Calculated properties

crystal; symmetry; case; functional; result
NaRuS₃; R3̄; -; GGA-PBEsol; density of states N(E) averaged over approximately E_F ± 0.2 eV 0.318 states/eV per atom
Nb₂AlC MAX phase; -; +1.2% shear, axes [11̄00] and [112̄0]; WC; density of states N(E) averaged over approximately E_F ± 0.2 eV 0.401 states/eV per atom
Al₃BN₃Sb; Amm2; -; HSE; density of states N(E) averaged over approximately E_F ± 0.2 eV 0.109 states/eV per atom
CoNi₂Ge; P4/mmm; -; MS-B86bl; "density of states N(E) averaged over approximately E_F ± 0.2 eV 0.399 states/eV per atom; average Fermi velocity 2.016 10⁵ m/s; near-E_F spin polarization -45.89 %; largest local spin magnetic moment μ_spin 0.839 μ_B"
Os2Fe4GaSn; Amm2; -2.4% biaxial strain in the (010) plane; LAK; "density of states N(E) averaged over approximately E_F ± 0.2 eV 0.438 states/eV per atom; near-E_F spin polarization -19.21 %; largest local spin magnetic moment μ_spin 2.868 μ_B"
TiAlMo₅; Fmm2; P = 6 GPa; GGA-PBEsol; density of states N(E) averaged over approximately E_F ± 0.2 eV 0.712 states/eV per atom
Ti2VSe6; C2/m; -; r²SCAN+rVV10; "density of states N(E) averaged over approximately E_F ± 0.2 eV 0.387 states/eV per atom; near-E_F spin polarization 67.72 %; largest local spin magnetic moment μ_spin 1.386 μ_B"
Mo₈Cr; I4/mmm; -; GGA-PBEsol; "density of states N(E) averaged over approximately E_F ± 0.2 eV 0.629 states/eV per atom; Hill-averaged shear modulus G_H 122.2 GPa; VRH Young's modulus 319.8 GPa; C11 486.8 GPa; C12 171.5 GPa; C13 175.8 GPa"
ordered NiSi₀.₅Ge₀.₅; Fm3̄m; P = 4 GPa; GGA-PBEsol; "density of states N(E) averaged over approximately E_F ± 0.2 eV 0.384 states/eV per atom; average Fermi velocity 6.474 10⁵ m/s"
V₂CoGa; Ama2; -; GGA-PBEsol; density of states N(E) averaged over approximately E_F ± 0.2 eV 0.909 states/eV per atom
Hf₂Ni₂Au; P4/mbm; -3% (100) biaxial strain; SG4; "density of states N(E) averaged over approximately E_F ± 0.2 eV 0.495 states/eV per atom; E(ε) − E(0) 27.46 meV/atom; average in-plane stress (tensile positive) -9.731 GPa"
Nb₂Mn₃Al; P4/mmm; with the lattice vectors of V₂Mn₃Al; GGA-PBEsol; "density of states N(E) averaged over approximately E_F ± 0.2 eV 1.118 states/eV per atom; near-E_F spin polarization -44.36 %; largest local spin magnetic moment μ_spin 0.490 μ_B"